First-principles data

* BGaNSb (P3m1): DFT-PBEsol DOS near E_F (about ±0.4 eV) 0.154 states/eV per atom